formula; space group; method; result
Sr16Ca7AlTaW7O48; P1; r2SCANh; energy relative to competing phases 22 meV per atom
Ba₅Cu₂Cr₂O₇Te₂; I4/mmm, No. 139; r²SCAN; theoretical band gap 0.33 eV
CsSn₇Se₁₄; P3̄, No. 147; r2SCAN+rVV10; theoretical band gap 0.00 eV
Na₂Sr₃LaCuZn₄Si₅; R3m, No. 160; r2SCAN+rVV10; bulk elastic modulus 50 GPa